Computed values

Task: estimate the MN15-L result for marcasite-type iron diselenide (space group #58) ((010) plane strained biaxially by +2%).
Answer: calculated minimum direct band gap 1.407 eV